Calculations on NaSrSb (P63/mmc) (+0.5% uniaxial strain along [1-100]) with AM05 yield an energy relative to the unstrained cell of 0.039 meV/atom and a uniaxial stress, positive in tension of 0.093 GPa.

With r2SCAN+D3(BJ), we obtain for trigonal Se (uniaxial [11-20] strain of +4.5%, laterally clamped) an energy relative to the unstrained cell of 2.692 meV/atom and a uniaxial stress, positive in tension of 0.738 GPa.

With PET-OMat-S+D3(BJ) (machine-learned potential), we obtain for C3H6N8 (P-1) (+2% biaxial strain in the (001) plane, other dimensions held) an energy relative to the unstrained cell of 1.186 meV/atom and a mean in-plane stress, positive in tension of 1.044 GPa.

With PET-MAD-S 1.6 (machine-learned potential), we obtain for Co6Ge6Hf (#191) (biaxially strained by +1.6% in the (10-10) plane) an energy relative to the unstrained cell of 7.569 meV/atom and a mean in-plane stress, positive in tension of 5.728 GPa.

Calculations on Ti4CoCu3 (I4mm) (-1.6% biaxial strain in the (001) plane) with SevenNet-l3i5 (machine-learned potential) yield an energy relative to the unstrained cell of 3.293 meV/atom and a mean in-plane stress, positive in tension of -2.264 GPa.

Calculations on Al2Ga2In2SeTe5 (#8) (uniaxial [010] strain of +4.5%, laterally clamped) with MACE-MPA-0+D3(BJ) (machine-learned potential) yield an energy relative to the unstrained cell of 11.54 meV/atom and a uniaxial stress, positive in tension of 2.497 GPa.

Calculations on BaO5Ti2 (#12) (under +3.38% shear between [100] and [010]) with r²SCAN yield an energy relative to the unstrained cell of 2.628 meV/atom and a shear stress of 2.866 GPa.

Calculations on Ag6Ge2O7 (#4) (uniaxial strain ∥ [001]: +2%) with r2SCAN+D3(BJ) yield an energy relative to the unstrained cell of 0.503 meV/atom and a uniaxial stress, positive in tension of 0.542 GPa.

With LAK, we obtain for PTa (#109) (uniaxial [110] strain of +1.6%, laterally clamped) an energy relative to the unstrained cell of 5.710 meV/atom and a uniaxial stress, positive in tension of 6.962 GPa.

With EAM (force field), we obtain for CuPd3Pt2 (#123) (uniaxial strain ∥ [100]: +0.8%) an energy relative to the unstrained cell of 0.466 meV/atom and a uniaxial stress, positive in tension of 1.282 GPa.

Calculations on GeHgSe (#31) (biaxially strained by +1.2% in the (001) plane) with r²SCAN (remark: doubtful: it relaxed to a cell whose proportions differ from the given one's by over 8%) yield an energy relative to the unstrained cell of 0.675 meV/atom and a mean in-plane stress, positive in tension of 0.437 GPa.

With PET-OMat-S (machine-learned potential), we obtain for O5Pr2S2Zr2 (#139) (biaxially strained by -1.5% in the (001) plane) an energy relative to the unstrained cell of 4.841 meV/atom and a mean in-plane stress, positive in tension of -2.903 GPa.

With SevenNet-l3i5 (machine-learned potential), we obtain for Sr2PtNiO6 (R-3) (-1% biaxial strain in the (11-20) plane) an energy relative to the unstrained cell of 1.141 meV/atom and a mean in-plane stress, positive in tension of -1.449 GPa.

With PET-OMat-S+D3(BJ) (machine-learned potential), we obtain for C12H10CuN12 (#2) (biaxially strained by +1.5% in the (001) plane) an energy relative to the unstrained cell of 0.238 meV/atom and a mean in-plane stress, positive in tension of 0.290 GPa.

With GGA-PBEsol, we obtain for P2PbPd7 (#139) (biaxially strained by -1.2% in the (001) plane) an energy relative to the unstrained cell of 4.235 meV/atom and a mean in-plane stress, positive in tension of -3.554 GPa.

With MACE-MPA-0 (machine-learned potential), we obtain for Ni3Si (Pm-3m) (+2% biaxial strain in the (110) plane, other dimensions held) an energy relative to the unstrained cell of 12.18 meV/atom and a mean in-plane stress, positive in tension of 8.519 GPa.